Calculated properties

GGA-PBEsol run on Al2CS (I-42d), As substituting for S, 1 in 10 (remark: doubtful) finished: net spin moment of the cell = 0.250 μB, largest spin moment on one atom = 0.044 μB
r²SCAN+rVV10 run on V3Cr2Ru (P4/mmm), (101) surface, 8.3 Å film finished: work function = 3.94 eV
HSE run on orthorhombic zirconium titanium iron arsenide ZrTi3Fe2As3 (No. 38) (remark: doubtful) finished: formation energy = -0.80 eV per atom
PET-OMat-S (machine-learned potential) run on monoclinic silver cadmium gallium selenide AgCdGaSe3 (No. 9) finished: formation energy = -0.49 eV per atom
HSE run on monoclinic silver cadmium tin selenide Ag2CdSnSe4 (No. 6), neutral Cd-on-Sn antisite defect (CdSn), supercell size: 32 atoms, reference: pure elements (remark: doubtful: it includes the strain energy of another functional's geometry) finished: formation energy = 0.59 eV
r²SCAN run on rhombohedral Pb4SbSe2Sn4Te5 (No. 160), middle pair (remark: doubtful: the cell may not be fully relaxed) finished: interaction energy of the pair (negative for attraction) = 0.103 eV
WC run on monoclinic AsCsF4 (100) surface (No. 5), t_film = 11.4 Å finished: surface energy = 0.13 J/m²
PET-OMat-S (machine-learned potential) run on monoclinic vanadium molybdenum antimonide VMoSb4 (No. 8), As atom occupying a Sb lattice site (As_{Sb}) (next to 2 Mo, 3 Sb and 1 V), substituted fraction x = 1/24 finished: substitution energy = -0.39 eV
r²SCAN run on hexagonal AsBiK6 (11-20) surface (No. 187), t_film = 11.9 Å finished: electron affinity = 2.26 eV
r²SCAN+rVV10 run on hexagonal AsCr3Hf3P2 (No. 189) finished: volume = 14.5 Å³ per atom
HISS run on Ir-Pt compound IrPt, thin (001)-oriented layer, ≈8 Å thick, Ir → Ni substitution at the outermost Ir sites finished: density of states within about 0.2 eV of the Fermi level = 0.822 states/eV per atom
optB86b-vdW run on Fe3PtNi4 (I4/mmm), neutral Ni-on-Pt antisite, 32-atom cell, from the pure elements (remark: doubtful: it includes the strain energy of another functional's geometry) finished: formation energy = 0.40 eV
r²SCAN+D3(BJ) run on rhombohedral HI2Sc (No. 160) finished: computed band gap = 2.26 eV
GGA-PBEsol run on tetragonal lanthanum palladium manganese germanide LaPdMnGe2 (100) surface (No. 119), t_film = 8.5 Å finished: mean distance to the nearest neighbour = 2.593 Å, distance between the film's outermost nuclei = 6.637 Å, shortest distance between two atoms = 2.437 Å
AM05 run on eta2-AlCu (remark: doubtful) finished: density of states within about 0.4 eV of the Fermi level = 0.195 states/eV per atom
DFT-LDA run on monoclinic GeLa2Si (No. 11) finished: computed band gap = 0.00 eV
GGA-PBEsol run on tetragonal Ta-Co compound TaCo3 (100) surface (No. 139), t_film = 3.6 Å finished: surface energy = 3.07 J/m²
PET-OMat-S (machine-learned potential) run on TaTi2Fe3As3 (Amm2) finished: volume = 13.7 Å³ per atom
PET-OMAD-S (machine-learned potential) run on orthorhombic Sr-Mg-Ag compound SrMg2Ag (001) surface (No. 63), t_film = 8.4 Å finished: surface energy = 0.73 J/m²
vdW-DF-C09 run on trigonal lithium barium aluminum fluoride LiBaAlF6 (11-20) surface (No. 149), t_film = 10.3 Å finished: ionization potential = 7.74 eV
EAM (force field) run on tetragonal Ta-Au compound TaAu4 (110) surface (No. 139), t_film = 8.2 Å finished: surface energy = 1.13 J/m²
r²SCAN+D3(BJ) run on rhombohedral magnesium hafnium oxide MgHfO3 (No. 148), neutral Hf interstitial (Hf_{i}), supercell size: 40 atoms, reference: pure elements finished: formation energy = 6.63 eV
HSE06+D3(BJ) run on rhombohedral In4SSeTe2 (No. 160), Si atom occupying an In lattice site (SiIn) (site 1 of 4), substituted fraction x = 1/16 finished: computed widest gap near the Fermi level = 0.755 eV, computed gap between filled and empty levels = 0.000 eV
r²SCAN run on monoclinic BCGa2La6 (No. 8) finished: density of states within about 0.4 eV of the Fermi level = 0.810 states/eV per atom